Zr2Cu (I4/mmm); r²SCAN; a-axis plasma energy 4.0 eV; plasma energy along the c axis 3.4 eV
rock salt InTe; r²SCAN; free-carrier plasma frequency 6.6 eV; Fermi velocity vF (rms) 1.08 ×10⁶ m/s; Allen–Dynes logarithmically averaged phonon energy 8.2 meV; λ-weighted rms phonon frequency √⟨ω²⟩ 9.4 meV; λ⟨(ħω)²⟩ 70 meV²; phonon energy at which the cumulative electron-phonon coupling λ(ω) reaches half its total 9.6 meV
Rh5Ga6 (Immm); r²SCAN; a-axis plasma energy 5.5 eV; plasma frequency along the b axis 3.3 eV; plasma energy along the c axis 3.6 eV
Ca2MgPt2 (Immm); r²SCAN; free-carrier plasma frequency 5.0 eV; Fermi velocity vF (rms) 0.71 ×10⁶ m/s; Allen–Dynes logarithmically averaged phonon energy 13 meV; λ-weighted rms phonon frequency √⟨ω²⟩ 17 meV; λ⟨(ħω)²⟩ 65 meV²; phonon energy at which the cumulative electron-phonon coupling λ(ω) reaches half its total 13 meV
Hf2V3Co (R-3m); r²SCAN; free-carrier plasma frequency 2.7 eV; Fermi velocity vF (rms) 0.32 ×10⁶ m/s; DOS at EF summed over both spin channels 0.42 per eV per atom; EPC constant λ 0.23; transport EPC parameter 0.22; phonon energy at which the cumulative transport electron-phonon coupling reaches half its total 19 meV
Sn4As3 (R-3m); r²SCAN; a-axis plasma energy 5.5 eV; plasma energy along the c axis 3.8 eV
cubic Laves phase YCo2 (Fd-3m); GGA-PBEsol; ħω_p (majority spin) 2.5 eV; Fermi-level DOS of majority-spin electrons 0.34 per eV per atom; majority-spin electron–phonon coupling constant λ 0.24; majority-spin transport electron-phonon coupling constant 0.28; plasma frequency of the minority-spin carriers 1.9 eV; minority-spin density of states at the Fermi level 0.76 per eV per atom
BaSrGa2Si2 (P-3m1); r²SCAN; a-axis plasma energy 4.1 eV; plasma energy along the c axis 2.5 eV
RuB2 (Pmmn); r²SCAN; free-carrier plasma frequency 3.6 eV; Fermi velocity vF (rms) 0.50 ×10⁶ m/s; Allen–Dynes logarithmically averaged phonon energy 30 meV; λ-weighted rms phonon frequency √⟨ω²⟩ 44 meV; λ⟨(ħω)²⟩ 770 meV²; phonon energy at which the cumulative electron-phonon coupling λ(ω) reaches half its total 25 meV
Y3HfN4 (Cmmm); PBEsol + SOC; free-carrier plasma frequency 4.9 eV; Fermi velocity vF (rms) 0.91 ×10⁶ m/s; DOS at EF summed over both spin channels 0.15 per eV per atom; EPC constant λ 0.32; transport EPC parameter 0.38; phonon energy at which the cumulative transport electron-phonon coupling reaches half its total 46 meV
Sc8As4PS3 (R-3m); r²SCAN; free-carrier plasma frequency 4.4 eV; Fermi velocity vF (rms) 0.69 ×10⁶ m/s; DOS at EF summed over both spin channels 0.30 per eV per atom; EPC constant λ 0.25; transport EPC parameter 0.31; phonon energy at which the cumulative transport electron-phonon coupling reaches half its total 27 meV
Mg2PtAg (Fm-3m); PBEsol + SOC; free-carrier plasma frequency 7.3 eV; Fermi velocity vF (rms) 1.02 ×10⁶ m/s; Allen–Dynes logarithmically averaged phonon energy 9.9 meV; λ-weighted rms phonon frequency √⟨ω²⟩ 16 meV; λ⟨(ħω)²⟩ 67 meV²; phonon energy at which the cumulative electron-phonon coupling λ(ω) reaches half its total 9.4 meV
Mg2Ni3Si Laves phase; r²SCAN; free-carrier plasma frequency 3.8 eV; Fermi velocity vF (rms) 0.43 ×10⁶ m/s; Allen–Dynes logarithmically averaged phonon energy 23 meV; λ-weighted rms phonon frequency √⟨ω²⟩ 27 meV; λ⟨(ħω)²⟩ 110 meV²; phonon energy at which the cumulative electron-phonon coupling λ(ω) reaches half its total 22 meV
Sc3Zn3N (Fd-3m); r²SCAN; free-carrier plasma frequency 1.6 eV; Fermi velocity vF (rms) 0.20 ×10⁶ m/s; Allen–Dynes logarithmically averaged phonon energy 23 meV; λ-weighted rms phonon frequency √⟨ω²⟩ 28 meV; λ⟨(ħω)²⟩ 210 meV²; phonon energy at which the cumulative electron-phonon coupling λ(ω) reaches half its total 21 meV
As3Se2 (R-3m); r²SCAN; free-carrier plasma frequency 3.1 eV; Fermi velocity vF (rms) 0.48 ×10⁶ m/s; DOS at EF summed over both spin channels 0.38 per eV per atom; EPC constant λ 0.51; transport EPC parameter 0.56; phonon energy at which the cumulative transport electron-phonon coupling reaches half its total 11 meV
NiCu7 (Fm-3m); r²SCAN; free-carrier plasma frequency 6.3 eV; Fermi velocity vF (rms) 0.76 ×10⁶ m/s; DOS at EF summed over both spin channels 0.30 per eV per atom; EPC constant λ 0.09; transport EPC parameter 0.10; phonon energy at which the cumulative transport electron-phonon coupling reaches half its total 20 meV
Hf3AlN (Cmcm); r²SCAN; free-carrier plasma frequency 3.9 eV; Fermi velocity vF (rms) 0.46 ×10⁶ m/s; DOS at EF summed over both spin channels 0.47 per eV per atom; EPC constant λ 0.39; transport EPC parameter 0.43; phonon energy at which the cumulative transport electron-phonon coupling reaches half its total 15 meV
Sc2RuIn (P4/mmm); r²SCAN; a-axis plasma energy 3.7 eV; plasma energy along the c axis 5.3 eV
NaCl-type GdTe; GGA-PBEsol; plasma energy of the carriers of each spin 2.2 eV; Fermi-level DOS for each spin direction 0.51 per eV per atom; spin-resolved e–ph coupling parameter, either spin 0.22; transport electron-phonon coupling constant for each spin channel 0.26
Mn3CrSe8 (R-3m); GGA-PBEsol; ħω_p (majority spin) 1.4 eV; Fermi-level DOS of majority-spin electrons 0.22 per eV per atom; majority-spin electron–phonon coupling constant λ 0.44; majority-spin transport electron-phonon coupling constant 0.53; plasma frequency of the minority-spin carriers 1.4 eV; minority-spin density of states at the Fermi level 0.23 per eV per atom
MgRuSn4 (I4/mcm); r²SCAN; a-axis plasma energy 1.7 eV; plasma energy along the c axis 3.5 eV
Nb3P (P42/n); GGA-PBEsol; free-carrier plasma frequency 2.0 eV; Fermi velocity vF (rms) 0.19 ×10⁶ m/s; DOS at EF summed over both spin channels 0.70 per eV per atom; EPC constant λ 0.52; transport EPC parameter 0.53; phonon energy at which the cumulative transport electron-phonon coupling reaches half its total 20 meV
Ru2Si (Pnma); r²SCAN; free-carrier plasma frequency 3.6 eV; Fermi velocity vF (rms) 0.31 ×10⁶ m/s; DOS at EF summed over both spin channels 0.70 per eV per atom; EPC constant λ 0.45; transport EPC parameter 0.46; phonon energy at which the cumulative transport electron-phonon coupling reaches half its total 20 meV
Zr5ZnSb3 (P63/mcm); PBEsol + SOC; a-axis plasma energy 2.3 eV; plasma energy along the c axis 2.7 eV